DFT results

Formula & Symmetry & Case & Functional & Superconducting temperature by anisotropic Eliashberg theory in r2SCAN, with any correction for spin-orbit coupling [K] \\
\hline
Zr2TiN & Immm & - & anisotropic Eliashberg theory in r²SCAN & 0.3 \\
Al$_{2}$NOTi$_{4}$ & P-3m1, trigonal & - & anisotropic Eliashberg theory in r²SCAN & 2.2 \\
WC-type vanadium nitride & - & - & anisotropic Eliashberg theory in r²SCAN & 0.0 \\
MgNTi$_{3}$ & Pm-3m, cubic & - & anisotropic Eliashberg theory in r²SCAN & 0.2 \\
LiSc3Ru2 & P4/mmm & - & anisotropic Eliashberg theory in r²SCAN & 0.0 \\
AlB2-type scandium diboride & - & - & anisotropic Eliashberg theory in r²SCAN & 0.2 \\
Sc5SiSe5 & Cm & spin-orbit: if heavy & anisotropic Eliashberg theory in r²SCAN & 0.0 \\
CGaMoNb & P-3m1, trigonal & - & anisotropic Eliashberg theory in r²SCAN & 10.0 \\
Al$_{7}$La$_{2}$ & P-3m1, trigonal & - & anisotropic Eliashberg theory in r²SCAN & 0.3 \\
CuGa$_{3}$Li$_{4}$ & P-4m2, tetragonal & - & anisotropic Eliashberg theory in r²SCAN & 0.0 \\
CNiZr$_{3}$ & Cmcm, orthorhombic & - & anisotropic Eliashberg theory in r²SCAN & 0.0 \\
CuMg$_{6}$Rh$_{5}$ & Immm, orthorhombic & - & anisotropic Eliashberg theory in r²SCAN & 0.0 \\
Al$_{2}$CNb$_{3}$ & P4$_{1}$32, cubic & - & anisotropic Eliashberg theory in r²SCAN & 0.0 \\
Ca2RhAl3 & P63/mmc & - & anisotropic Eliashberg theory in r²SCAN & 0.2 \\
V5Al2C3 & R-3m & - & anisotropic Eliashberg theory in r²SCAN & 0.0 \\
ZrTi3As4 & P3m1 & - & anisotropic Eliashberg theory in r²SCAN & 0.0 \\
Ni$_{3}$As$_{2}$ (trinickel diarsenide) & Ibam, orthorhombic & - & anisotropic Eliashberg theory in r²SCAN & 0.2 \\
Er$_{2}$NiS & R-3m, rhombohedral & spin-orbit: if heavy & anisotropic Eliashberg theory in r²SCAN & 2.6 \\
CGeTi$_{2}$ MAX phase & P6$_{3}$/mmc, hexagonal & - & anisotropic Eliashberg theory in r²SCAN & 0.5 \\
Li$_{3}$O$_{8}$Sc$_{5}$ & R-3m, rhombohedral & - & anisotropic Eliashberg theory in r²SCAN & 4.1 \\
N$_{2}$ScTi & C2/m, monoclinic & spin-orbit: if heavy & anisotropic Eliashberg theory in r²SCAN & 1.6 \\
N$_{4}$Nb$_{5}$ & I4/m, tetragonal & - & anisotropic Eliashberg theory in r²SCAN & 20.7 \\
Nb$_{2}$Se & P4/nmm, tetragonal & - & anisotropic Eliashberg theory in r²SCAN & 7.5 \\
Ba$_{3}$Nb$_{4}$O$_{12}$ & Im-3m, cubic & - & anisotropic Eliashberg theory in r²SCAN & 0.0 \\
C$_{3}$Nb$_{2}$Zr$_{2}$ & R-3m, rhombohedral & spin-orbit: if heavy & anisotropic Eliashberg theory in r²SCAN & 0.0 \\
GeY$_{2}$ & Cmcm, orthorhombic & spin-orbit: if heavy & anisotropic Eliashberg theory in r²SCAN & 0.0 \\
GeNiSc & Pnma, orthorhombic & - & anisotropic Eliashberg theory in r²SCAN & 0.2 \\
Y2N & R-3m & - & anisotropic Eliashberg theory in r²SCAN & 1.5 \\
C$_{4}$NTi$_{5}$ & R-3m, rhombohedral & - & anisotropic Eliashberg theory in r²SCAN & 0.6 \\
Cu$_{4}$Ga$_{4}$Zr$_{3}$ & Immm, orthorhombic & - & anisotropic Eliashberg theory in r²SCAN & 0.0 \\
NbNiSi & Pnma, orthorhombic & spin-orbit: if heavy & anisotropic Eliashberg theory in r²SCAN & 1.4 \\
CTi$_{2}$Zn MAX phase & - & - & anisotropic Eliashberg theory in r²SCAN & 1.3 \\